First-principles data

Task: estimate the DFT-r2SCAN result for a substitutional Sn impurity at the Sb site in tetragonal YGa₂Sb [#123] (substituted fraction x = 1/8).
Answer: ΔE_sub 0.1 eV

Q: What does r²SCAN+SOC give for a neutral Sn vacancy (site 3 of 6) in Sn6Ge3Si [Cm] (30-atom cell, from the pure elements) (remark: doubtful: it includes the strain energy of another functional's geometry)?
A: The formation energy E_f is 1.5 eV.